| Crystal | Symmetry | Case | Theory | Formation energy [eV] |
|---|---|---|---|---|
| In₃Sc₂Y₂N₇ | C2/m, No. 12 | neutral Va_{Sc} defect, 42 atoms per supercell, pure elements as reference | MACE-MPA-0 (machine-learned potential) | 6.85 |